Computed values

TiVAl₂ in No. 139 by PET-OMat-S (machine-learned potential) -> elastic stiffness constant C44 119.5 GPa, Poisson's ratio νH in the Hill approximation 0.297
sudovikovite (platinum diselenide), Bi_Pt center, 1 of 9 replaced by r²SCAN+D3(BJ) -> DOS within ~0.4 eV of EF 0.180 states/eV per atom